| compound | space group | system | method | remark | result |
|---|---|---|---|---|---|
| a-InGaZnO (In:Ga:Zn = 3:1:1) | - | O atom (of those within 4 Å) whose 1s level changes most at interstitial H (charge -1) | HSE06 ΔSCF on r²SCAN geometries | not checked against measurements; a learned potential made the glass; some sites aren't minima in HSE06; some sites include a lasting rearrangement of the glass; most sites probably have a lower form | 1σ spread of the O 1s core-level binding-energy shift over 32 sites 0.41 eV |
| amorphous-phase In2O3 | - | reaction In-O + NH3 → In-NH2 + H-O of one molecule with one In-O bond, one representative scissile bond (2.15 Å), attacked In centre bound to 5 O, leaving-group O bound to 4 In at 99°, 102° and 107° to the scissile bond | r²SCAN+rVV10 | this method missed its lab check on reaction energies; a learned potential made the glass; other bonds change too; the search is unsure in glasses with a metal; the attacked bond doesn't fully break | net reaction energy E_rxn (reference: molecule in vacuum and empty glass matrix, negative values favorable) 1.56 eV |
| indium phosphide | F-43m | ordered alloy with Be substituting for 1 of 8 In atoms, F-43m In7BeP8 cell, zero net charge, [111] tensile loading, transverse and shear stresses relaxed | r2SCAN | - | volume change at 20.6% tensile strain 14.4 %; volume change at 21.2% tensile strain 15.2 %; volume change at 22.5% tensile strain 17.0 % |
| free-standing Hf0.5Zr0.5O2 slab (parent phase: tetragonal P42/nmc, orientation: (101), cation layers: 6) | - | indexed on a 3.6 × 3.6 × 5.2 Å cell, Hf and Zr in alternate planes, bare, doped with 1 N for O and 1 F for O per 45 Å² cell, dopants in the second cation layer | r²SCAN+rVV10 | this method missed its lab check; the doped film is only metastable; the doped film is only metastable with the dopants in the middle | segregation energy relative to dopants at the film center (negative when segregation is favored) -0.400 eV per N |